We ran DFT-PBEsol on trigonal Hf3PtZn2 [P-3m1] and found that its ρλ figure of merit for basal-plane transport is 12.70 10⁻¹⁶ Ω m², its bulk resistivity × MFP, c direction is 13.42 10⁻¹⁶ Ω m², its Poisson's ratio ν_H in the Hill approximation is 0.416, its longitudinal wave velocity of the polycrystalline aggregate is 3.649 km s⁻¹, its polycrystalline transverse sound velocity is 1.382 km s⁻¹ and its Debye temperature from elastic wave velocities is 179.6 K.
When Zn3Ga [I4/mmm] is calculated with DFT-PBEsol, the ρλ figure of merit for basal-plane transport is 5.833 10⁻¹⁶ Ω m² and the bulk resistivity × MFP, c direction is 6.234 10⁻¹⁶ Ω m².
We ran DFT-PBEsol on Zr2Nb2Zn [I4/mmm] and found that its ρλ figure of merit for basal-plane transport is 6.937 10⁻¹⁶ Ω m², its bulk resistivity × MFP, c direction is 20.81 10⁻¹⁶ Ω m², its Poisson's ratio ν_H in the Hill approximation is 0.345, its longitudinal wave velocity of the polycrystalline aggregate is 4.932 km s⁻¹, its polycrystalline transverse sound velocity is 2.398 km s⁻¹ and its Debye temperature from elastic wave velocities is 302.8 K.
We ran DFT-r2SCAN on tetragonal HfTiWPd [P4mm] and found that its ρλ figure of merit for basal-plane transport is 9.313 10⁻¹⁶ Ω m² and its bulk resistivity × MFP, c direction is 19.61 10⁻¹⁶ Ω m².
We ran DFT-PBEsol on Sc2HfInC [P4/mmm] and found that its ρλ figure of merit for basal-plane transport is 22.91 10⁻¹⁶ Ω m², its bulk resistivity × MFP, c direction is 17.71 10⁻¹⁶ Ω m², its Poisson's ratio ν_H in the Hill approximation is 0.189, its longitudinal wave velocity of the polycrystalline aggregate is 5.840 km s⁻¹, its polycrystalline transverse sound velocity is 3.616 km s⁻¹ and its Debye temperature from elastic wave velocities is 452.9 K.
We ran DFT-PBEsol on tetragonal SrMgZnSi2 [I-4m2] and found that its ρλ figure of merit for basal-plane transport is 29.77 10⁻¹⁶ Ω m², its bulk resistivity × MFP, c direction is 31.80 10⁻¹⁶ Ω m², its Poisson's ratio ν_H in the Hill approximation is 0.229, its longitudinal wave velocity of the polycrystalline aggregate is 5.499 km s⁻¹, its polycrystalline transverse sound velocity is 3.262 km s⁻¹ and its Debye temperature from elastic wave velocities is 395.0 K.
We ran DFT-PBEsol on tetragonal Zr2RuZn [P4/mmm] and found that its ρλ figure of merit for basal-plane transport is 20.82 10⁻¹⁶ Ω m², its bulk resistivity × MFP, c direction is 17.60 10⁻¹⁶ Ω m², its Poisson's ratio ν_H in the Hill approximation is 0.335, its longitudinal wave velocity of the polycrystalline aggregate is 5.172 km s⁻¹, its polycrystalline transverse sound velocity is 2.579 km s⁻¹ and its Debye temperature from elastic wave velocities is 332.5 K.
When tetragonal barium pernitride [I4/mmm] is calculated with vdW-DF-C09, the ρλ figure of merit for basal-plane transport is 14.36 10⁻¹⁶ Ω m² and the bulk resistivity × MFP, c direction is 6.954 10⁻¹⁶ Ω m².
We ran DFT-r2SCAN on MgLu2Zn [P4/mmm] and found that its ρλ figure of merit for basal-plane transport is 14.59 10⁻¹⁶ Ω m² and its bulk resistivity × MFP, c direction is 12.34 10⁻¹⁶ Ω m².
We ran DFT-r2SCAN on TaAu2 [I4/mmm] and found that its ρλ figure of merit for basal-plane transport is 13.54 10⁻¹⁶ Ω m² and its bulk resistivity × MFP, c direction is 12.84 10⁻¹⁶ Ω m².
When tetragonal Y2CoPdC [P4/mmm] is calculated with DFT-PBEsol, the ρλ figure of merit for basal-plane transport is 19.66 10⁻¹⁶ Ω m², the bulk resistivity × MFP, c direction is 7.602 10⁻¹⁶ Ω m², the Poisson's ratio ν_H in the Hill approximation is 0.299, the longitudinal wave velocity of the polycrystalline aggregate is 5.467 km s⁻¹, the polycrystalline transverse sound velocity is 2.929 km s⁻¹ and the Debye temperature from elastic wave velocities is 377.5 K.
We ran DFT-r2SCAN on hexagonal CaPtP [P-6m2] and found that its ρλ figure of merit for basal-plane transport is 10.15 10⁻¹⁶ Ω m² and its bulk resistivity × MFP, c direction is 39.41 10⁻¹⁶ Ω m².